At the r2SCAN+rVV10 level, B2 YMg shows a net magnetization of 0.00 Bohr magnetons per atom.
At the r²SCAN level, Mg₂NiGa (space group #216) shows a density of 4.86 g/cm3, an energy above the convex hull of competing phases of 168 meV per atom, a cohesive energy per atom of 2.85 eV atom⁻¹ and a total density of states (TDOS) at EF of 0.30 per eV per atom.
According to Boltzmann equation in r2SCAN, GaAlTeO₆ (space group #163) has a relative coherence contribution to the lattice thermal conductivity at 300 K (BTE, r2SCAN) of 2.80 %, a κL,max/κL,min at 300 K (r2SCAN, BTE) of 1.07, a lattice thermal conductivity along the least conductive direction at 300 K (BTE, r2SCAN) of 12.63 W/mK, a r2SCAN Boltzmann-equation mean phonon linewidth relative to frequency at 300 K of 1.04 % and a r2SCAN direction-averaged lattice thermal conductivity κL at 300 K of 13.2 W/mK.
According to strained cells' stresses (r2SCAN), YScTe₂Se₂ (space group #15) (temperature: 600, bands: hse06, carriers: electrons, doping: 19) has a longitudinal modulus CL as entered in AMSET of 70 GPa.
According to r2SCANh, KNb₃O₆(SeO₃)₂ (space group #155) has a net magnetization of 0.00 Bohr magnetons per atom.
According to r2SCAN+rVV10, the (0001) face of ScBr₃ (scandium bromide) (space group #167) (remark: may be polar) has a specific surface energy of 1.05 J/m^2.
According to r²SCAN, BaHgGeTe₄ (space group #40) has an atomic volume of 37.6 Å³ per atom.
According to PBEsol, with HSE06's band energies, CuCdZnAlTe4 (space group I-4) (carriers: electrons) has a best-axis electron mobility from a full-matrix-element calculation of 1300 cm² V⁻¹ s⁻¹, a μn in the basal plane of a hexagonal, trigonal or tetragonal structure of 1300 cm² V⁻¹ s⁻¹, an electron mobility μn parallel to c (tetragonal, trigonal or hexagonal symmetry) of 1200 cm² V⁻¹ s⁻¹, a product of the electron mobility and the 3/2 power of the relative DOS effective mass of 58 cm² V⁻¹ s⁻¹, an electron transport lifetime τtr of 99 fs and a magnitude of the thermoelectric power α for electron doping of 10¹⁸ cm⁻³ within that model of 210 μV/K.
At the r²SCAN level, Co4Cr2O9 (space group P321) shows a compression modulus of 263 GPa.
According to r²SCAN, Mg₆ZnC₃ (space group #206) has a shear modulus of elasticity of 29 GPa and a modulus of elasticity in tension of 77 GPa.
According to BSE on r2SCAN, NF₃ (nitrogen trifluoride) (space group #173) has a F K-edge linear dichroism of 2.86 Mb and a BSE core-exciton binding energy of the first F K-edge peak of 8.5 eV.
According to r2SCAN+U, ZnBeFe₂Si₂O₈ (space group #146) has a site magnetic moment (max.) of 3.37 μ_B, a spontaneous magnetization of 0.00 T and an energy change from FM to the most stable non-FM ordering of -2 meV per magnetic atom.
At the r2SCAN, with a whole hole level, In₇Se₂S₇ (space group #12) (element: Se, hole: whole) shows an energy of the first inflection in the selenium K-edge XANES in the full core-hole (FCH) approximation of 12676.5 eV, a Se K-edge first-peak energy with a full core hole of 12681.7 eV, a X-ray absorption cross section at the first maximum of the selenium K edge in the full-core-hole approximation of 0.0203 Mb and a Se K-edge XAS energy at maximum intensity, E_max (FCH) of 12681.7 eV.
According to r²SCAN, a ZnSc₇N₈(100) slab (space group #225) has a specific surface energy of 1.25 J/m^2.
At the r2SCAN+rVV10 level, BiAuTe (space group #15) shows an atomic volume of 28.5 Å³ per atom.
At the r2SCAN+rVV10 level, ZrIr₂CdBi₂ (space group #122) shows a compression modulus of 125 GPa.